Computed values

[r2SCAN+rVV10] Ru(10-10) with 9.8×10¹⁴ cm⁻² O adsorbed on the terrace, etch step *RuO + *O → RuO2(g) (the Ru is an adatom, and takes O from the terrace), in-plane supercell area: 0.92 nm2 (remark: r2SCAN+rVV10's magnetism here may be an artefact): r(Ru-O) at the TS, bond formed = 2.08 Å, Ru-O distance at the transition state, a bond that the reaction breaks, shorter of two = 2.05 Å, Ru-O interatomic distance at the saddle point, longer of two bonds the reaction breaks = 2.28 Å, lower bound on the imaginary frequency of the first-order saddle point = 166 cm^-1